Computed values

crystal; symmetry; case; method; remark; result
SiAsS; -; neutral As vacancy (V_{As}) in a sheet, 36 atoms/cell; PBEsol; doubtful: the moment doesn't fit the electron count, so bands are partly filled on this k-mesh; "net spin magnetisation per cell 0.500 μ_B; largest on-site spin moment 0.036 μ_B"
Sc₅CoAg₄; P4/mmm, tetragonal; -; r2SCAN+rVV10; -; theoretical bandgap 0.00 eV